Computed values

formula	case	method	remark	transition level ε(0/+1) measured from the VBM [eV]	transition level ε(-1/0) measured from the VBM [eV]	transition level ε(-1/+1) measured from the VBM [eV]
melt-quenched amorphous AlN	H at an interstitial site, site average	r2SCAN	the same calculation in HSE06 failed its lab check in oxides; a learned potential made the glass	2.26	1.77	2.02